crystal; symmetry; case; theory; remark; result
Cl substituting for Ni at the Σ7 (321)[-111] symmetric tilt grain boundary in CsCl-type NiAl; -; one solute atom per 0.92 nm²; DFT-r2SCAN; "not checked against measurements; the solute relaxes over 1 Å off that site"; ΔE_seg for the lowest-energy segregation site, bulk NiAl substitutional reference (negative = attractive) -1.59 eV
pristine GaAs(110); -; Hf atom (bonded to 4 Cl, and to 2 As and Ga of the surface) of intact adsorbed HfCl4, surface concentration Γ = 0.74 nm⁻²; HSE06 ΔSCF on r2SCAN+rVV10 geometries; "not checked against measurements; less sure, as electrons probably drifted into a level that the hole pulls down; less sure for a transition metal in a compound"; Hf 4f7/2 XPS peak shift in binding energy, referenced to Hf with 4 bonded Cl neighbours in HfCl4 vapour -2.12 eV
hexagonal GaN (gallium nitride); P6_3mc, no. 186; growth-type intrinsic stacking fault (I1) on (0001), ε_xx = ε_yy = +2%, with x and y in the plane; DFT-r2SCAN; -; "dilatation normal to the fault plane 0.009 Å; −eΔφ across the fault, going toward the cation face (φ = electrostatic potential) -0.124 eV"
Ru(0001) (clean surface); -; "reaction MoCl5 → MoCl4* + Cl* at a full inhibitor layer of acetic acid (bound by AcOH → C2H3O2* + ½ H2; 7.6 per nm²), surface cell area 1.57 nm², p = 10 Pa"; transition-state theory on optB88-vdW//r2SCAN+rVV10; "not checked against measurements; a product has no bond to the surface, and might desorb; each molecule is taken to wait as the bound ion; the adsorbed precursor is ionized, so this holds only at about one per cell; the inhibitors move aside, over an unknown barrier; the product can fall back, so it assumes a further step that takes 1 s; with estimated vibrations"; "log10(net TOF / s⁻¹) at 250 °C, without competing reactions -15.0; log10(net TOF / s⁻¹) at 400 °C, without competing reactions -14.0; log10(net TOF / s⁻¹) at 550 °C, without competing reactions -14.0"
H-transfer step from adsorbed (CH3)3CNH2 to the Mo(111) surface, (CH3)3CNH2* → (CH3)3CNH* + H*; -; -; r2SCAN+rVV10//rev-vdW-DF2; not checked against measurements; Δ_rE for separately adsorbed species -0.97 eV
lone copper adatom on suspended monolayer graphene with a single C vacancy whose 3 bordering atoms are all nitrogen substitutionals; -; -; RPBE on r2SCAN+rVV10 geometries; the same calculation in r2SCAN+rVV10 missed its lab check; "binding energy at the global-minimum site with respect to the free atom, positive if bound 2.51 eV; energy at the penetration transition state, referenced to the free atom -1.07 eV; most favorable site energy, adatom on the perfect sheet as reference -2.61 eV; energy change from an adatom on the pristine sheet to the transition state for crossing the sheet -1.17 eV"
Sc-substituted polar orthorhombic ZrO2 with Sc on 6.25% of cation sites and 1.56% of the O sites vacant to compensate it; -; (001) film, -3% biaxial strain, Zr30Sc2O63 SQS cell, single domain, axis 1 = long axis, axis 3 ∥ P (fluorite reference); DFT-r2SCAN; "not checked against measurements; functionals disagree widely"; piezoelectric tensor component e33 -0.13 C/m²
cubic SrTiO3; Pm-3m; Cu on Ti's site; DFT-HSE06; "less sure for a partly filled d or f shell; the host's gap is unsure; this method missed its lab check"; "ε(0/-1) − E_v 0.17 eV; E_c − ε(0/-1) 3.16 eV; ε(-1/-2) − E_v 1.16 eV; E_c − ε(-1/-2) 2.17 eV"
CoSi2; Fm-3m; free-standing 1.04 nm diameter [100] nanowire, 36 atoms per repeat, as Co12Si24; RPBE on rescaled r2SCAN geometries; -; "maximum magnetic moment per atomic site 1.02 μB; algebraically smallest magnetic moment on any atom (largest moment defined as positive) -0.03 μB; net total of the atom-resolved magnetic moments (36-atom cell) 3.00 μB"
low-density amorphous structure of InGaZnO4 at 5.24 grams per cubic centimetre; -; "In atom (with a share of the trapped electrons; neighbours O at 2.17, 2.23, 2.25 and 2.35 Å; nearest metal Ga at 2.70 Å; 1.94 Å from the defect) at an O vacancy (charge 0; the missing O was bonded to 1 In, 1 Ga and 1 Zn; nearest metals Ga at 1.5 Å, In at 1.9 Å, Zn at 3.0 Å, Zn at 3.4 Å and Zn at 3.7 Å)"; DFT-r2SCAN; "not checked against measurements; a learned potential made the glass; with the core hole its sign may differ"; "ΔE_B(In 1s, initial state) with respect to the pristine-film In average 0.63 eV; ΔE_B(In 1s, initial state) with respect to the same site in the defect-free cell 0.19 eV"
a-Al2O3 with a surface OH coverage of 7.2 per nm²; -; "reaction O-H* + WF6 → O-WF5* + HF at a full inhibitor layer of aniline (bound by aniline + OH* → C6H6N* + H2O; 4.5 per nm²), surface cell area 1.11 nm², p = 10 Pa"; transition-state theory on r2SCAN+rVV10; "not checked against measurements; a higher saddle may lie on the way; an unconfirmed saddle; one patch of a glass that a learned potential made; the slab has a lower form; with estimated vibrations"; "log10(net TOF / s⁻¹) at 250 °C, without competing reactions -20.8; log10(net TOF / s⁻¹) at 400 °C, without competing reactions -16.3; log10(net TOF / s⁻¹) at 550 °C, without competing reactions -13.4"
reaction FeCl(CO)2(g) + e⁻ → FeCl(CO)⁺(g) + CO(g) + 2e⁻; -; -; ωB97M-V//ωB97X-D3(BJ); "not checked against measurements; a ground state's spin is unsure"; 0 K thermochemical threshold energy 8.76 eV
bare Pd(111) slab; -; "Mo atom (in ClMoO2; bonded to 2 O and Cl, and to 2 Pd of the surface) of the adsorbed product of the step MoO2Cl2 → MoO2Cl* + Cl*, surface concentration Γ = 0.95 nm⁻²"; r2SCAN+rVV10; the product may have lower forms; "shortest Mo–O bond length 1.69 Å; longest Mo–O bond length 1.73 Å; Mo-Cl bond distance 2.32 Å; shortest Mo(adsorbate)–Pd(surface) bond length 2.46 Å; longest Mo–Pd(surf) bond length 2.78 Å; Δz above the uppermost heavy atom of the adsorbate-free surface 2.2 Å"
(001)-(2×1) surface of Si, clean away from the reaction site; -; "reaction PH2* → PH* + H* (decomposition of an adsorbed fragment; the group's H moves to a surface Si atom that is two bonds from its site, and its P atom bonds to a surface Si atom that is two bonds from its site) at the two atoms of one dimer (Si-PH2 and Si-H), surface cell area 2.36 nm²"; HSE06-D3(BJ)//r2SCAN+rVV10; "r2SCAN+rVV10 missed its lab check on barriers; a bare dimer is flat rather than buckled in some state; a spin crossing wasn't calculated; its electronic state is in doubt"; energy barrier of the reverse step 1.39 eV
dissociation of gas-phase PbF3⁺ into PbF2⁺ and F; -; -; ωB97M-V//ωB97X-D3(BJ); not checked against measurements; E_diss at 0 K 1.99 eV
cubic MgO (magnesium oxide); Fm-3m, no. 225; boron-for-magnesium substitution; DFT-HSE06; "the host's gap may be too narrow; this method missed its lab check"; "ε(+1/0) − E_v 5.71 eV; E_c − ε(+1/0) 0.83 eV; ε(0/-1) − E_v 6.24 eV; E_c − ε(0/-1) 0.30 eV"
Cu; Fm-3m; Cl-H pair (Cl on Cu's site and interstitial H), 108-site supercell, 4.03 Å apart, sharing 1 host neighbour, H beside 6 Cu; DFT-r2SCAN; -; minimum H-Cu distance 1.81 Å
a 5-atom Co cluster on monolayer WSe2; -; lowest heaped or upright form; r2SCAN+rVV10; -; "shortest Co-Co distance in the cluster 2.24 Å; d_min(Se_surf) 2.23 Å; cluster net charge from Bader analysis 0.53 e; cluster net spin magnetic moment from Hirshfeld analysis 9.3 μB; E_adh, frozen free-cluster reference (positive = bound) 2.58 eV"
Os2Al3; I4/mmm; 0.2 at.% excess Os; PBEsol + transition-state theory with r2SCAN vibrations; "the same calculation in r2SCAN missed its lab check on diffusion in compounds; a lower path may exist; uses lower magnetic states in which it wasn't relaxed"; "diffusion activation energy Q in the c direction at 300 °C for net transport of entire formula units (not tracer diffusion) 4.08 eV; log10 D_c of whole formula units (D_c in cm²/s, net transport along c, not tracer) at 100 °C -56.8; log10 D_c of whole formula units (D_c in cm²/s, net transport along c, not tracer) at 300 °C -37.6; log10 D_c of whole formula units (D_c in cm²/s, net transport along c, not tracer) at 400 °C -32.2"
gaseous AsMe2(NCO)⁺; -; doublet, cation of: (isocyanato)dimethylarsine; ωB97X-D3(BJ); -; "Hirshfeld partial charge on arsenic 0.61 e; net Hirshfeld charge of each methyl (CH3) ligand 0.18 e; Hirshfeld charge on the isocyanato ligand 0.03 e; Hirshfeld spin on As 0.61; Hirshfeld fragment spin population per methyl ligand 0.11; Hirshfeld spin population on the isocyanato ligand 0.18"
gaseous WCp2H; -; name: bis(cyclopentadienyl)hydridotungsten; ωB97M-V//ωB97X-D3(BJ); -; "W 5d weight in the hole orbital created by vertical ionization 72 %; C 2p weight in the hole orbital created by vertical ionization 27 %; r_rms of the orbital vacated on vertical ionisation 1.7 Å"
non-crystalline In–Ga–Zn oxide with [In]:[Ga]:[Zn] = 2:1:3; -; O atom (of those within 4 Å) whose 1s level changes most at an O vacancy (charge 0); HSE06 on r2SCAN geometries; "such values missed their lab check; a learned potential made the glass; some sites may ionize in a larger cell; some sites include a lasting rearrangement of the glass"; "mean absolute ¹⁷O NQCC (C_Q) of 8 oxygen sites 3.94 MHz; ¹⁷O NMR quadrupolar coupling magnitude abs(C_Q), lowest of 8 sites 2.03 MHz; ¹⁷O C_Q magnitude (max of 8 sites) 5.54 MHz; 1σ spread in the magnitude of C_Q(¹⁷O) across 8 sites 1.40 MHz"
interstitial H in amorphous Ga-Zn oxide (Ga:Zn = 1:2); -; 156-atom sample no. 2; HISS + transition-state theory with r2SCAN prefactors; "a learned potential made the glass; the activation energy is too high, to judge by measurements"; "lg(D / cm² s⁻¹) at 100 °C for q = +1 -23.2; lg(D / cm² s⁻¹) at 200 °C for q = +1 -18.7; lg(D / cm² s⁻¹) at 300 °C for q = +1 -15.8; lg(D / cm² s⁻¹) at 400 °C for q = +1 -13.7"
cubic diamond (C); -; substitutional potassium; DFT-r2SCAN; the spin is unsure; "no. of unpaired electrons for defect charge +1 2; no. of unpaired electrons for defect charge 0 1; no. of unpaired electrons for defect charge -1 2; no. of unpaired electrons for defect charge -2 1; K local moment for q = +1 (PAW sphere) 0.36 μB; K local moment for q = 0 (PAW sphere) 0.14 μB"